First-principles data

| crystal | space group | functional | remark | energy relative to the Cmm2 structure [meV/atom] |
|---|---|---|---|---|
| cubic MoRe | Pm-3m, cubic | PW91 | doubtful: it includes the strain energy of another functional's geometry | -22.43 |
| rhombohedral NbMo | R-3m, rhombohedral | PET-OMat-S (machine-learned potential) | - | 316.7 |